When an ordered monolayer of the thiol C12H10S (R-SH → RS* + ½ H2, R = biphenyl-4-yl) on adsorbate-free Al(111) surface (4.15 molecules/nm², 2 per cell) is calculated with r2SCAN+rVV10 on rev-vdW-DF2 geometries (remark: not checked against measurements; a thicker slab binds a little more weakly), the energy of reaction per attached molecule starting from the unfunctionalised substrate and the gas (negative if downhill) is -1.75 eV. When an ordered monolayer of the thiol C6HF5S (R-SH → RS* + ½ H2, R = pentafluorophenyl) on bare NiAl(110) surface (4.33 molecules/nm², 2 per cell) is calculated with optB88-vdW on rev-vdW-DF2 geometries (remark: not checked against measurements), the energy of reaction per attached molecule starting from the unfunctionalised substrate and the gas (negative if downhill) is -1.38 eV. When an ordered monolayer of the phosphonic acid C6H6F9O3P (R-PO(OH)2 → RPO3H* + H*, R = 1H,1H,2H,2H-perfluorohexyl, H* on a surface anion) on uncovered (110) surface of TiO2 with the rutile structure (2.61 molecules/nm², 1 per cell) is calculated with BEEF-vdW on rev-vdW-DF2 geometries (remark: not checked against measurements; sensitive to the slab's thickness), the energy of reaction per attached molecule starting from the unfunctionalised substrate and the gas (negative if downhill) is -2.31 eV. We ran rev-vdW-DF2 on an ordered monolayer of the carboxylic acid C13H26O2 (R-COOH → RCOO* + H*, R = dodecyl, H* on a surface anion) on uncovered (110) surface of GeO2 with the rutile structure (2.8 molecules/nm², 1 per cell) (remark: not checked against measurements; sensitive to the slab's thickness) and found that its energy of reaction per attached molecule starting from the unfunctionalised substrate and the gas (negative if downhill) is -2.84 eV and its areal reaction energy ΔE/A (uncoated surface and gas as reference, ΔE < 0 favorable) is -8.0 eV/nm². When an ordered monolayer of the phosphonic acid C12H24F3O3P (R-PO(OH)2 → RPO3H* + ½ H2, R = 12,12,12-trifluorododecyl) on adsorbate-free Ir(111) surface (4.49 molecules/nm², 2 per cell) is calculated with rev-vdW-DF2 (remark: not checked against measurements; a thicker slab probably binds a little more strongly), the energy of reaction per attached molecule starting from the unfunctionalised substrate and the gas (negative if downhill) is -2.24 eV and the areal reaction energy ΔE/A (uncoated surface and gas as reference, ΔE < 0 favorable) is -10.0 eV/nm². When an ordered monolayer of the alcohol C4H10O (R-OH → RO* + H*, R = butyl, H* on a surface anion) on unpassivated (10-10) face of wurtzite ZnO (3.98 molecules/nm², 2 per cell) is calculated with r2SCAN+rVV10 on rev-vdW-DF2 geometries (remark: not checked against measurements; protons moved, so the layer isn't quite the equation's product), the energy of reaction per attached molecule starting from the unfunctionalised substrate and the gas (negative if downhill) is -1.77 eV. When an ordered monolayer of the phosphonic acid C18H39O3P (R-PO(OH)2 → RPO3H* + H*, R = octadecyl, H* on a surface anion) on bare RuO2(110) (5.1 molecules per nm², 2 per cell) is calculated with BEEF-vdW on rev-vdW-DF2 geometries (remark: not checked against measurements; r2SCAN+rVV10's magnetism here may be an artefact; not every molecule is bonded to the surface; protons moved, so the layer isn't quite the equation's product; without spin, though the layer may be magnetic), the energy of reaction per attached molecule starting from the unfunctionalised substrate and the gas (negative if downhill) is -3.04 eV. We ran rev-vdW-DF2 on an ordered monolayer of the carboxylic acid C3H6O2 (R-COOH → RCOO* + ½ H2, R = ethyl) on bare Au(111) (3.92 molecules per nm², 2 per cell) (remark: not checked against measurements; without the herringbone reconstruction) and found that its energy of reaction per attached molecule starting from the unfunctionalised substrate and the gas (negative if downhill) is 0.13 eV, its areal reaction energy ΔE/A (uncoated surface and gas as reference, ΔE < 0 favorable) is 0.5 eV/nm² and its work function of the unfunctionalized surface is 5.49 eV. We ran rev-vdW-DF2 on an ordered monolayer of the carboxylic acid C11H5F17O2 (R-COOH → RCOO* + ½ H2, R = 1H,1H,2H,2H-perfluorodecyl) on adsorbate-free Pd(111) surface (2.54 molecules/nm², 1 per cell) (remark: not checked against measurements; r2SCAN+rVV10's magnetism here may be an artefact; without spin, though the layer may be magnetic) and found that its energy of reaction per attached molecule starting from the unfunctionalised substrate and the gas (negative if downhill) is -0.89 eV and its areal reaction energy ΔE/A (uncoated surface and gas as reference, ΔE < 0 favorable) is -2.3 eV/nm². We ran rev-vdW-DF2 on an ordered monolayer of the carboxylic acid C13H23F3O2 (R-COOH → RCOO* + H*, R = 12,12,12-trifluorododecyl, H* on a surface anion) on bare AlN(10-10) surface (2.59 molecules/nm², 2 per cell) (remark: not checked against measurements) and found that its energy of reaction per attached molecule starting from the unfunctionalised substrate and the gas (negative if downhill) is -5.40 eV and its areal reaction energy ΔE/A (uncoated surface and gas as reference, ΔE < 0 favorable) is -14.0 eV/nm². We ran rev-vdW-DF2 on an ordered monolayer of the thiol C8H18S (R-SH → RS* + H*, R = octyl, H* on a surface anion) on bare MgO(100) surface (3.79 molecules/nm², 1 per cell) (remark: not checked against measurements; protons moved, so the layer isn't quite the equation's product) and found that its energy of reaction per attached molecule starting from the unfunctionalised substrate and the gas (negative if downhill) is -1.07 eV and its areal reaction energy ΔE/A (uncoated surface and gas as reference, ΔE < 0 favorable) is -4.1 eV/nm². We ran BEEF-vdW on rev-vdW-DF2 geometries on an ordered monolayer of the alcohol C10H5F17O (R-OH → RO* + ½ H2, R = 1H,1H,2H,2H-perfluorodecyl) on adsorbate-free Ni(111) surface (2.75 molecules/nm², 1 per cell) (remark: not checked against measurements) and found that its energy of reaction per attached molecule starting from the unfunctionalised substrate and the gas (negative if downhill) is -1.07 eV and its work function of the unfunctionalized surface is 5.28 eV.